First-principles data

According to r²SCAN, Bi1 Mg1 [P6̄m2] (-2% biaxial strain in the (0001) plane) (remark: doubtful: it relaxed to a cell whose proportions differ from the given one's by over 8%; without LO-TO splitting) has a highest optical phonon frequency at Γ of 198 1/cm.
At the rigid-ion Morse (force field) level, Mg1 O4 Zn3 [I4̄2m] (+3% biaxial strain in the (100) plane) (remark: without LO-TO splitting) shows a highest optical phonon frequency at Γ of 628 1/cm.
At the Stillinger-Weber (force field) level, Cd3 S3 Se2 Zn2 [Cm] (remark: without LO-TO splitting) shows a highest optical phonon frequency at Γ of 429 1/cm.
At the LCBOP (force field) level, a nanosheet of carbon (+4% uniaxial strain in its plane, at right angles to a shortest lattice vector, other dimensions held) (remark: without LO-TO splitting) shows a highest optical phonon frequency at Γ of 1445 1/cm.
According to PBE, TaSbO5 [Cmcm] (remark: without LO-TO splitting) has a highest optical phonon frequency at Γ of 941 1/cm.
At the SevenNet-0 (machine-learned potential) level, Hf1 O6 Pb2 Sn1 [P4/mmm] (remark: without LO-TO splitting) shows a highest optical phonon frequency at Γ of 724 1/cm.
At the PET-OMat-S (machine-learned potential) level, Ge2 S2 Sn1 Te1 [Imm2] (remark: without LO-TO splitting) shows a highest optical phonon frequency at Γ of 227 1/cm.
According to PBE, Fe2 Ni1 [Fm3̄m] (remark: without LO-TO splitting) has a highest optical phonon frequency at Γ of 266 1/cm.
At the PET-OMat-S (machine-learned potential) level, Co8GeN [P-42m] (remark: without LO-TO splitting) shows a highest optical phonon frequency at Γ of 734 1/cm.
At the PET-OMat-S (machine-learned potential) level, tetragonal platinous sulfide (remark: without LO-TO splitting) shows a highest optical phonon frequency at Γ of 450 1/cm.
According to PBEsol, As1 In3 Sb2 [I4̄m2] (+2.25% biaxial strain in the (001) plane, other dimensions held) (remark: without LO-TO splitting) has a highest optical phonon frequency at Γ of 183 1/cm.
At the PBE level, beryllium [P6₃/mmc] (+1.6% biaxial strain in the (0001) plane) (remark: doubtful; without LO-TO splitting) shows a highest optical phonon frequency at Γ of 779 1/cm.
At the MACE-MPA-0 (machine-learned potential) level, Heusler Rh₂CuSn [Fm3̄m] (+2.4% biaxial strain in the (001) plane) (remark: without LO-TO splitting) shows a highest optical phonon frequency at Γ of 181 1/cm.
According to PBEsol, Ba2 O6 Sn1 Ti1 [Fm3̄m] (at 8 GPa) (remark: without LO-TO splitting) has a highest optical phonon frequency at Γ of 802 1/cm.
At the PET-MAD-S 1.6 (machine-learned potential) level, C54-titanium disilicide (at 6 GPa) (remark: without LO-TO splitting) shows a highest optical phonon frequency at Γ of 456 1/cm.
At the MACE-MPA-0 (machine-learned potential) level, Ca1 Mn1 S3 [P6₃mc] (remark: without LO-TO splitting) shows a highest optical phonon frequency at Γ of 349 1/cm.
According to PET-MAD-S 1.6 (machine-learned potential), W3Mo3B2P2 [Amm2] (remark: without LO-TO splitting) has a highest optical phonon frequency at Γ of 641 1/cm.
According to SevenNet-0 (machine-learned potential), IrCoSi2 [Pmn21] (remark: without LO-TO splitting) has a highest optical phonon frequency at Γ of 383 1/cm.
According to MACE-MPA-0 (machine-learned potential), a nanosheet of B2 N1 P1 (+1.5% biaxial strain in its plane) (remark: doubtful: it relaxed to a cell whose proportions differ from the given one's by over 8%; without LO-TO splitting) has a highest optical phonon frequency at Γ of 917 1/cm.
At the PET-OMAD-S (machine-learned potential) level, Se5 Si1 W1 [I4mm] (remark: without LO-TO splitting) shows a highest optical phonon frequency at Γ of 285 1/cm.
At the SevenNet-l3i5 (machine-learned potential) level, Ba2 O6 Sc1 Ta1 [P4/mmm] (remark: without LO-TO splitting) shows a highest optical phonon frequency at Γ of 716 1/cm.
According to MACE-MPA-0 (machine-learned potential), Ag2 Nb1 O6 Ta1 [R3̄] (remark: without LO-TO splitting) has a highest optical phonon frequency at Γ of 868 1/cm.
According to Stillinger-Weber (force field), Cd2 Hg2 S3 Se1 [Pmm2] (remark: without LO-TO splitting) has a highest optical phonon frequency at Γ of 372 1/cm.
At the PET-OMat-S (machine-learned potential) level, Si4 Ta1 Ti2 Zr1 [Pmm2] (remark: without LO-TO splitting) shows a highest optical phonon frequency at Γ of 392 1/cm.